First-principles data

Compound & Case & Functional & Remark & Energy of the segregated solute minus that at its most stable site in bulk Rh [eV] \\
\hline
grain boundary diffusion of F along the Σ5 (310)[001] symmetric tilt grain boundary in fcc Rh & - & RPBE & the same calculation in r2SCAN missed its lab check & -1.32 \\
F diffusion along the Rh(111)/N-terminated TiN(111) coincidence interface & matched at 16:13 surface cells, rotated by 13.9°, TiN strained by -0.4% and -0.4% & PBEsol & the same calculation in r2SCAN missed its lab check; an idealized interface; metastable, as the host can rebuild around the defect; some host atoms leave their sites in the lowest form & -1.62 \\